DFT (PBEsol) run on F_O in the TiN(111)/a-HfO2/TiN(111) stack with 5.2 excess O per nm², interface #1, 1.9 Å from the electrode's outermost atomic layer, first shell of 1 Hf and 3 Ti, 8.6×10¹³/cm² (remark: one site in one model; the defect moves or rebonds away from this site; includes a wider rearrangement of the stack; another form of the defect shifts it differently; the oxide holds a little charge at the Fermi level; only its sign was checked against measurements) finished: shift of the electron barrier (positive if the effective work function rises) = 0.31 eV
LAK run on interstitial hydrogen in a monoclinic ZrO2(010) stack between TiN(001) electrodes, enriched by 5.5 O per nm², 3.3 Å deep in the electrode from interface 1, areal density 9.2×10¹³ cm⁻² (remark: one site in one model; only metastable here; only its sign was checked against measurements) finished: shift of the electron barrier (positive if the effective work function rises) = 0.01 eV
hybrid DFT (HSE06) run on H on O's site in a stack of orthorhombic Hf0.5Zr0.5O2 between TiN(111) electrodes with 5.6 more O per nm², 1.2 Å from the electrode's outer plane at interface 2, at a site bonded to 3 Ti + 1 Zr, 6.3×10¹³ per cm² (remark: one site in one model; another form of the defect shifts it differently; run without spin; only its sign was checked against measurements) finished: shift of the electron barrier (positive if the effective work function rises) = -0.03 eV